| Crystal | Symmetry | Case | Method | Remark | Result |
|---|---|---|---|---|---|
| rhombohedral perovskite LaAlO$_{3}$ | - | gold interstitial (Au$_{i}$) | HSE06 | a further charge may be stable; a lower state may be missing; this method missed its lab check | upper limit of the stable charge-state range 3 e |
| Ga3AlP4 | P-43m | Rh on Ga's site, an ordered alloy | HSE06 | a charge may not be stable | upper limit of the stable charge-state range 2 e; lower end of the stable charge-state range -2 e |
| hexagonal MoTe$_{2}$ | - | gold atom occupying a molybdenum lattice site (Au$_{Mo}$) | r²SCAN+rVV10 with HSE06 band edges | a further charge may be stable | upper limit of the stable charge-state range 1 e; lower end of the stable charge-state range -1 e |
| 2H-MoSe$_{2}$ | P6$_{3}$/mmc | silver atom occupying a molybdenum lattice site (Ag$_{Mo}$) | r²SCAN+rVV10 with HSE06 band edges | a further charge may be stable | upper limit of the stable charge-state range 1 e |
| In3AlAs4 | P-43m | Li on In's site, an ordered alloy | HSE06 | - | upper limit of the stable charge-state range 0.00 e; lower end of the stable charge-state range -2 e |
| cristobalite-like GeSe$_{2}$ | I$\bar{4}$2d | tellurium atom occupying a selenium lattice site (Te$_{Se}$) | HSE06 | - | upper limit of the stable charge-state range 1 e |
| B1 PbS | - | sodium atom occupying a lead lattice site (Na$_{Pb}$) | DD-RSH-CAM | this method missed its lab check | upper limit of the stable charge-state range 0.00 e; lower end of the stable charge-state range -1 e |
| InAl$_{3}$As$_{4}$ | P$\bar{4}$3m | gold atom occupying an aluminum lattice site (Au$_{Al}$), an ordered alloy | HSE06 | a lower state may be missing | upper limit of the stable charge-state range 1 e |